r2SCAN+rVV10 gives moctezumite (UPbTe₂O₈) a d_NN(U–O) of 1.84 Å, a d_NN(Te–O) of 1.87 Å and a d_NN(Pb–O) of 2.31 Å. r2SCAN meta-GGA gives Zn₂AgPd [Fm3̄m, #225] a d_NN(Ag–Zn) of 2.67 Å and a d_NN(Pd–Zn) of 2.67 Å. r2SCAN meta-GGA predicts that GaNiIr₂ [Fm3̄m, #225] has a d_NN(Ir–Ga) of 2.58 Å and a d_NN(Ir–Ni) of 2.58 Å. r2SCAN meta-GGA gives SrAg₃Li₄F₁₂ [Im3̄, #204] a d_NN(Li–F) of 2.00 Å, a d_NN(Ag–F) of 2.10 Å and a d_NN(Sr–F) of 2.65 Å. r2SCAN+rVV10 gives Ca₆Te₅ [C2/m, #12] a d_NN(Ca–Te) of 3.13 Å. r2SCAN meta-GGA predicts that In₃K₂RbF₁₂ [R3̄m, #166] has a d_NN(In–F) of 2.01 Å, a d_NN(K–F) of 2.56 Å and a d_NN(Rb–F) of 2.89 Å. r2SCAN+rVV10 predicts that UMgCsSe₃ [P2₁/m, #11] has a d_NN(Mg–Se) of 2.51 Å, a d_NN(U–Se) of 2.90 Å and a d_NN(Cs–Se) of 3.62 Å. r2SCAN meta-GGA predicts that InPd₂Yb₂ [P4/mbm, #127] has a minimum Pd–Pd interatomic distance of 2.79 Å, a d_NN(Yb–Pd) of 2.86 Å and a d_NN(Pd–In) of 2.93 Å. r2SCAN meta-GGA predicts that CdNa₆Si₂ [C2/m, #12] has a d_NN(Cd–Si) of 2.52 Å, a d_NN(Na–Si) of 2.98 Å and a minimum Na–Na interatomic distance of 3.09 Å. r2SCAN+rVV10 gives C₈H₁₂N₂O₆ [P2₁, #4] a d_NN(H–O) of 0.97 Å, a d_NN(H–N) of 1.03 Å, a d_NN(C–H) of 1.07 Å, a d_NN(C–O) of 1.23 Å and a d_NN(C–N) of 1.33 Å. r2SCAN+rVV10 gives BiLa₄SbTe₂ [P2/m, #10] a d_NN(La–Sb) of 3.22 Å, a d_NN(La–Bi) of 3.25 Å and a d_NN(La–Te) of 3.27 Å. r2SCAN meta-GGA predicts that Al₂AgNi₃Zr₂ [P3m1, #156] has a d_NN(Ni–Al) of 2.44 Å, a d_NN(Zr–Ni) of 2.57 Å and a d_NN(Ag–Al) of 2.62 Å. r2SCAN+U predicts that VFeLaSrO₆ [P1, #1] has a d_NN(V–O) of 1.84 Å, a d_NN(Fe–O) of 1.97 Å, a d_NN(La–O) of 2.41 Å and a d_NN(Sr–O) of 2.49 Å. r2SCAN meta-GGA predicts that CaAsO₂Br [P2₁/m, #11] has a d_NN(As–O) of 1.77 Å, a d_NN(Ca–O) of 2.34 Å and a d_NN(Ca–Br) of 2.94 Å. r2SCAN meta-GGA gives Ta3Co5B2 [P4/mbm] a d_NN(Co–B) of 2.09 Å, a d_NN(Ta–Co) of 2.53 Å and a d_NN(Ta–B) of 2.56 Å. r2SCAN meta-GGA predicts that TlGdBeF6 [P21/m] has a d_NN(Be–F) of 1.53 Å, a d_NN(Gd–F) of 2.29 Å and a d_NN(Tl–F) of 2.82 Å.